1. VRuNiSi₃ [#25]: r2SCAN+rVV10 atomic volume 14 A^3/atom
2. Ag₃POTe₃ [#8]: HSE06 calculated minimum vertical band gap 1.334 eV
3. C₄H₉Cl₂F₃O₃PSSb [#14]: r2SCAN+D3(BJ)-ATM (remark: doubtful: the cell isn't fully relaxed) harmonic average of the effective mass of holes over crystal directions 3.306 m_e
4. Ru5Pt4 [I4/mmm]: vdW-DF3-opt1 density of electronic states g(E) within roughly 0.2 eV on either side of the Fermi level 0.898 states/eV per atom
5. YOBr [P4/nmm]: SevenNet-0+D3(BJ) (machine-learned potential) atomic volume 20 A^3/atom
6. Ba₅Bi₂O₂ [#123]: HSE06 calculated band gap 0.8 eV
7. AgSbTe₂ (silver antimony telluride) [#65]: AM05 density of electronic states g(E) within roughly 0.2 eV on either side of the Fermi level 0.409 states/eV per atom
8. DyZnAl [#189]: SevenNet-l3i5 (machine-learned potential) elastic constant C44 30.86 GPa, VRH Poisson's ratio 0.355, longitudinal sound velocity v_l (polycrystalline) 3.804 km/s, polycrystalline transverse sound velocity 1.805 km/s, Debye temperature Θ_D from the average sound velocity 221.6 K
9. Ni₅In₂Sn [#139]: LDA density of electronic states g(E) within roughly 0.2 eV on either side of the Fermi level 0.624 states/eV per atom
10. InAl2NP2 [P3m1]: r²SCAN crystallographic density D_x 3.666 g/cc, ⟨d_NN⟩ 2.214 Å, lattice constant a 3.706 Å, lattice constant c 18.64 Å, mean distance between the phosphorus site and the 4 closest atoms 2.376 Å
11. Sr₂BiNbO₆ [#12], lattice fixed to that of Ba₂BiNbO₆: WC calculated band gap 2.1 eV
12. tetragonal dimolybdenum boride [#140], under uniaxial strain of +1% in the [001] direction: rSCAN density of electronic states g(E) within roughly 0.2 eV on either side of the Fermi level 0.632 states/eV per atom
13. IrBiSe [#198]: MS1 electron effective mass 0.30 m_e
14. Au₃Bi [#139]: WC density of electronic states g(E) within roughly 0.2 eV on either side of the Fermi level 0.435 states/eV per atom, average band velocity magnitude at E_F 6.818 10⁵ m/s
15. Ga₃PAs₂ [#15]: LDA density of electronic states g(E) within roughly 0.4 eV on either side of the Fermi level 0.470 states/eV per atom
16. Hf₄N₂AsS [#187]: MS-PBEl density of electronic states g(E) within roughly 0.2 eV on either side of the Fermi level 0.354 states/eV per atom
17. Ru₃PtNi₂ [#51]: rev-vdW-DF2 density of electronic states g(E) within roughly 0.4 eV on either side of the Fermi level 1.450 states/eV per atom
18. RuCo₄Ni₅ [#156]: PET-OMat-S (machine-learned potential) elastic constant C44 72.33 GPa, VRH Poisson's ratio 0.299, longitudinal sound velocity v_l (polycrystalline) 5.758 km/s, polycrystalline transverse sound velocity 3.081 km/s, Debye temperature Θ_D from the average sound velocity 457.7 K
19. In₃GaAl₃Sb₇ [#160]: HSE06 atomic volume 32 A^3/atom
20. Ba₂CaF₆ [#139]: PET-MAD-S 1.6 (machine-learned potential) (remark: without LO-TO splitting) top zone-centre optical mode 489 cm⁻¹
21. V (vanadium) [#223]: r²SCAN crystallographic density D_x 6.238 g/cc, ⟨d_NN⟩ 2.455 Å, lattice constant a 4.769 Å, mean first-shell distance ⟨R⟩ for the V site 2.748 Å [experiment: V (bcc, Im-3m): density = 6.1 g/cm³]
22. Sc2MnIr2NiAl2 [P-4m2]: PBEsol atomic volume 14 A^3/atom
23. SrAl2SnO6 [P4/mmm]: rigid-ion Morse (force field) arithmetic mean of the Voigt and Reuss shear moduli 72.53 GPa, polycrystalline Young's modulus (Hill) 193.7 GPa, elastic constant C11 238.9 GPa, elastic constant C12 206.3 GPa, elastic constant C13 137.7 GPa, elastic constant C33 320.4 GPa
24. La₂NiO₄ [#139], under uniaxial strain of +1.5% in the [001] direction: r²SCAN (remark: not the ground state) calculated band gap 0.0 eV [experiment: unstrained La2NiO4 (K2NiF4 type, I4/mmm): band gap = 4.0 eV]